First-principles data

## two-layer pseudowollastonite (calcium metasilicate), Y-on-Ca substitution (site 2 of 2), 1 in every 6 substituted
r²SCAN results
theoretical largest energy gap near the Fermi level: 5.303 eV
theoretical highest occupied to lowest unoccupied eigenvalue gap: 0.000 eV

## Fe2Al in I41/amd, (110) surface, 6.3 Å film
MEAM (force field) results
surface energy: 2.02 J/m2

## Ba2AlTaO6 (barium aluminum tantalate) in #225, Ir-on-Ta substitution, 1 in every 4 substituted
PBEsol results
remark: doubtful: differences from other cells or methods may come from unequal k-meshes, smearings or other settings
highest spin magnetic moment among all atomic sites: 0.843 μB

## B2 ruthenium aluminide, Mg-on-Ru substitution, 1 in every 32 substituted
HSE06 results
electronic DOS in a window of about ±0.4 eV centered on the Fermi energy: 0.549 states/eV per atom

## Al5 As4 Ga3 Sb4 in #160, Si-on-Sb substitution (site 4 of 4), 1 in every 12 substituted
HISS results
theoretical largest energy gap near the Fermi level: 0.726 eV
theoretical highest occupied to lowest unoccupied eigenvalue gap: 0.000 eV

## Cd2SnBr6 in C2/m, neutral Sn vacancy, 36-atom cell
r²SCAN results
theoretical largest energy gap near the Fermi level: 1.559 eV
theoretical highest occupied to lowest unoccupied eigenvalue gap: 1.004 eV

## NbIrIn in P-62m, (10-10) surface, 6.7 Å film
PBEsol results
surface energy: 2.27 J/m2

## Ta4InC2P in P-6m2, Nb substituting for Ta (site 1 of 2), 1 in 16
MACE-MPA-0 (machine-learned potential) results
substitution energy: -0.14 eV